DFT results

monoclinic InGaZnO4 [P2/m], Cr_Ga defect, Ga and Zn ordered in rows, charge +1, spin 1, about Cs symmetry, nucleus: Cr with 5 O at 1.75 to 2.09 Å, part of the defect and with the most spin / DD-PBE0 on HSE06 geometries (remark: not checked against measurements) / ⁵³Cr quadrupole coupling constant 31.5 MHz